Simulation summary

According to r2SCAN, FeRuTiGe (110) (F-43m, #216) (4.2 Å thick) (remark: doubtful) has an average nearest-neighbor distance ⟨dNN⟩ of 2.467 Å, a film thickness t from the outermost nuclear positions of 2.373 Å and a closest atom–atom distance of 2.428 Å.